| Crystal | System | Functional | Remark | O K-edge XANES peak height (absolute cross section, peak 1 of 3) [Mb] | O K-edge XAS intensity at the top of peak 2 of 3 (as a cross section) [Mb] | O K-edge XAS peak height (absolute cross section, 3rd of 3 peaks) [Mb] |
|---|---|---|---|---|---|---|
| amorphous InGaZnO4 of low density (4.75 g/cm³) | O atom (neighbours Zn at 1.99 Å (which has 3 O), Zn at 2.05 Å (3 O), In at 2.16 Å (5 O), In at 2.17 Å (5 O); 2.8 Å from the defect) at an O vacancy (charge 0; the missing O was bonded to 1 In and 3 Zn; nearest metals Zn at 1.6 Å, In at 1.6 Å, Zn at 2.3 Å, Zn at 3.0 Å and Zn at 3.1 Å), 1 eV broadening, energy scale calibrated to ZnO's measured peak | r2SCAN with a full core hole | not checked against measurements; a learned potential made the glass; includes a lasting rearrangement of the glass | 1.02 | 1.03 | 0.56 |